First-principles data

Ag$_{2}$MgSnS$_{4}$ (space group #82), neutral tin vacancy defect, Sn-rich / r2SCAN meta-GGA / E$_{f}$: 4.46 eV
Sr$_{2}$TaO$_{3}$N (space group #63), neutral oxygen vacancy defect, site 4a at 0 0 0, O-rich / r2SCAN meta-GGA / E$_{f}$: 5.56 eV